DFT results

- diamond(100)-(2×1), with one H on each dimer atom, recoil ejection of H from the surface, kick along the outward normal to the H atom, which has 1 H-C bond to the surface and is outermost, 1.01 nm² cell at 0 K, one trajectory after a recoil of 4.908 eV: r2SCAN molecular dynamics greatest force pulling the H back 4.23 eV/Å, rise of the H at the greatest force 0.44 Å, angle of its flight from the normal (as the H comes clear) 16 degrees, kinetic energy of its lateral motion (as the H comes clear) 0.02 eV, kinetic energy of the slab (as the H comes clear) 0.13 eV, largest displacement in the slab (as the H comes clear) 0.08 Å